DFT results

* wolframite InNbO4: r2SCAN+rVV10 electrons' distance to the next band at their edge 0.48 eV, holes' least distance to the next band, among the states near their edge 0.02 eV, hole mass in the lightest direction 2.07 mₑ, hole mass in the heaviest direction 3.05 mₑ, distance from the holes' edge to the other spin's 0.00 eV, holes' distance to the next band at their edge 0.25 eV
* wurtzite-stannite Li2CdGeS4: r2SCAN+rVV10 electrons' distance to the next band at their edge 0.57 eV, holes' least distance to the next band, among the states near their edge 0.02 eV, hole mass in the lightest direction 0.73 mₑ, hole mass in the heaviest direction 4.27 mₑ, distance from the holes' edge to the other spin's 0.00 eV, holes' distance to the next band at their edge 0.09 eV
* monoclinic silver bismuth molybdenum oxide (AgBiMo2O8) [C2/m]: r2SCAN+rVV10 electrons' distance to the next band at their edge 0.34 eV, holes' least distance to the next band, among the states near their edge 0.02 eV, hole mass in the lightest direction 1.34 mₑ, hole mass in the heaviest direction 6.11 mₑ, distance from the holes' edge to the other spin's 0.00 eV, holes' distance to the next band at their edge 0.35 eV
* monoclinic Cu2MgSiSeS3 [Cm]: r2SCAN electrons' distance to the next band at their edge 0.36 eV, holes' least distance to the next band, among the states near their edge 0.01 eV, hole mass in the lightest direction 0.96 mₑ, hole mass in the heaviest direction 1.58 mₑ, distance from the holes' edge to the other spin's 0.00 eV, holes' distance to the next band at their edge 0.01 eV
* tetragonal barium calcium titanium oxide (Ba2CaTi3O9) [P4/mmm]: r2SCAN+rVV10 electrons' distance to the next band at their edge 0.01 eV, holes' least distance to the next band, among the states near their edge 0.00 eV, hole mass in the lightest direction 1.90 mₑ, hole mass in the heaviest direction 2.26 mₑ, distance from the holes' edge to the other spin's 0.00 eV, holes' distance to the next band at their edge 0.01 eV
* orthorhombic Ag2GeO3 [P212121]: r2SCAN electrons' distance to the next band at their edge 2.18 eV, holes' least distance to the next band, among the states near their edge 0.02 eV, hole mass in the lightest direction 1.26 mₑ, hole mass in the heaviest direction 3.16 mₑ, distance from the holes' edge to the other spin's 0.00 eV, holes' distance to the next band at their edge 0.22 eV
* rhombohedral BiGeTe3 [R-3]: r2SCAN+rVV10 electrons' distance to the next band at their edge 0.96 eV, holes' least distance to the next band, among the states near their edge 0.72 eV, hole mass in the lightest direction 0.37 mₑ, hole mass in the heaviest direction 0.72 mₑ, distance from the holes' edge to the other spin's 0.00 eV, holes' distance to the next band at their edge 0.83 eV
* thortveitite (Sc2Si2O7): r2SCAN+rVV10 electrons' distance to the next band at their edge 0.77 eV, holes' least distance to the next band, among the states near their edge 0.04 eV, hole mass in the lightest direction 1.85 mₑ, hole mass in the heaviest direction 7.58 mₑ, distance from the holes' edge to the other spin's 0.00 eV, holes' distance to the next band at their edge 0.50 eV